Computed values

Crystal & Symmetry & System & Functional & Remark & Core-level Mo 3d binding-energy shift (relative to the perfect crystal) [eV] \\
\hline
2H-molybdenum disulfide & P6$_{3}$/mmc, #194 & Ti–O defect pair (Ti$_{Mo}$–O$_{S}$), 2H polytype, at the measured lattice, charge -2, atom: Mo with 1 O at 2.06 Å and 5 S at 2.39 to 2.41 Å, 2.1 Å from the defect & PBEsol ΔSCF on r2SCAN geometries & such values missed their lab check, which had only other elements & -0.72 \\